aluminum nitride in P63mc, #186 (hexagonal wurtzite, tensile loading parallel to [2-1-10], cell otherwise free to deform) was studied in PBEsol (remark: the same calculation in r2SCAN missed its lab check), where its ideal tensile strength (first peak of the true stress) equals 31.2 GPa. Within LDA, o-HfO2 (Pca2₁, polar) with 3.12% of O sites vacant and uncompensated (fully relaxed (zero stress), Hf32O62 supercell, single ferroelectric domain, Voigt axes 1 ∥ long lattice vector and 3 ∥ P counted from fluorite) (remark: not checked against measurements) is found to have an elastic constant C44 of 95 GPa, an elastic constant C55 of 101 GPa and an elastic constant C66 of 144 GPa. gaseous Al(CH3)2I (10 Pa in 100 Pa of N2) was studied in unimolecular rate theory on CCSD(T)//PBE0-D3(BJ) (remark: the same calculation in ωB97M-V missed its lab check on main-group rates), where its log10 of an upper bound on the total one-step unimolecular decomposition rate in s⁻¹ (100 °C) equals -29.4, its log10 of an upper bound on the total one-step unimolecular decomposition rate in s⁻¹ (200 °C) equals -19.4, its log10 of an upper bound on the total one-step unimolecular decomposition rate in s⁻¹ (300 °C) equals -12.8, its log10 of an upper bound on the total one-step unimolecular decomposition rate in s⁻¹ (400 °C) equals -8.2 and its temperature at which an upper bound on the total one-step unimolecular decomposition rate reaches 0.01 s⁻¹ equals 615 °C. Within PBE0-D3(BJ)//ωB97X-D3(BJ), the gas-phase ion-pair formation e⁻ + Zr(MeCp)2(OMe) → Zr(MeCp)2⁺ + OCH3⁻ + e⁻ (remark: not checked against measurements) is found to have a thermochemical threshold energy at 0 K of 8.25 eV. C2H2N3⁻ binding to [Ru(H2O)6]³⁺ in water (giving [Ru(C2H3N3)(OH)(H2O)4]²⁺ + H2O) (ligand, in any protonation state: 1,2,3-triazole) was studied in LC-ωPBE-D3(BJ)/SMD//B3LYP-D4 with no outer waters (remark: the same calculation in ωB97M-V/SMD missed its lab check; the method's mean absolute error on like measurements is 8.8 log units), where its log10 of the binding constant at 25 °C equals 29.7. Within optB88-vdW//rev-vdW-DF2, the bond scission of adsorbed CH3C(CH3)N that gives CH3C(CH2)N* and H* on cobalt (0001) (remark: the same calculation in rev-vdW-DF2 missed its lab check) is found to have an activation barrier from the adsorbed reactant of 0.95 eV. Li on Zn's site next to interstitial H in InGaZnO4 in P2/m (Ga and Zn ordered in rows, charge 0, C1 symmetry) was studied in r2SCAN, where its bond length H-O (at the defect) equals 0.999 Å, its distance H···O (to the nearest acceptor that the defect's H faces) equals 1.682 Å, its bond length Li-H (at the defect) equals 1.821 Å and its net spin moment equals 0 μB. gaseous GaF2I (name: difluoroiodogallium) was studied in ωB97M-V//ωB97X-D3(BJ) (remark: not checked against measurements), where its adiabatic ionization energy equals 10.30 eV and its adiabatic electron affinity equals 1.95 eV.